DFT results

At the DFT-PBEsol level, Al2O6SrZr in R32, rhombohedral (at 4.5 gigapascals) shows a theoretical minimum vertical band gap of 3.592 eV.
According to DFT-PBEsol, n = 2 Ruddlesden–Popper O7Sr3Ti2 has a theoretical minimum vertical band gap of 2.123 eV.
At the HSE06@PBE level, 3R-MoS2 (under +2.25% shear between [0001] and [11-20]) shows a theoretical minimum vertical band gap of 2.268 eV.
At the HSE06@PBE level, Ba3O4Sr in Pm-3m, cubic (uniaxially strained by +1.5% along [001]) shows a theoretical minimum vertical band gap of 3.591 eV.
According to optB88-vdW, Mg2Pb3Se5 in I4/mmm, tetragonal (uniaxially strained by -0.8% along [100]) has a theoretical minimum vertical band gap of 0.668 eV.
According to PBE0@PBE, N2OSi2 in Cmc21, orthorhombic (under biaxial strain of +1% in the (001) plane, other dimensions fixed) has a theoretical minimum vertical band gap of 6.977 eV.
At the PBE0@PBE level, BaLi2O7Ta2 in I4/mmm, tetragonal (uniaxially strained by -0.75% along [110]) shows a theoretical minimum vertical band gap of 5.014 eV.
According to GW (G₀W₀@PBE), hexagonal La2O3 has a theoretical minimum vertical band gap of 5.513 eV. Measurements on La2O3 (C-form, Ia-3) find an optical gap of 5.6 eV (film, onset of strong absorption, UV absorption edge).